trigonal RbFeSiO4 in P312, No. 149; DFT-r2SCAN; net moment 0.00 μB per atom
monoclinic CrP2N5 in P2_1/c, No. 14; r²SCAN+rVV10; net moment 0.00 μB per atom
orthorhombic Ti2NbAl2 in Pmn2_1, No. 31; DFT-PBEsol; net moment 0.00 μB per atom
rhombohedral Y6Co13Cu5 in R-3m, No. 166; DFT-r2SCAN (remark: the magnetic order is undecided); net moment 0.65 μB per atom
orthorhombic Fe2Ni2Ir in Pmmn, No. 59; DFT-r2SCAN (remark: the magnetic order is undecided); net moment 1.27 μB per atom
GdGaO2 in P2/m; DFT-r2SCAN (remark: the magnetic order is undecided); net moment 0.01 μB per atom
tetragonal TiInC in P4/mmm, No. 123; DFT-r2SCAN; net moment 0.00 μB per atom
HgP2 in P63/mmc; r²SCAN+rVV10; net moment 0.00 μB per atom
LaMnPd6 in Fm-3m; DFT-r2SCAN; net moment 0.00 μB per atom
stannite Cu2ZnSiS4 in I-42m; DFT-HSE06; net moment 0.00 μB per atom
orthorhombic La3Si3Sb in Cmcm, No. 63; DFT-r2SCAN (remark: the magnetic order is undecided); net moment 0.05 μB per atom
Mn2NiAu in I4/mmm; DFT-r2SCAN; net moment 0.00 μB per atom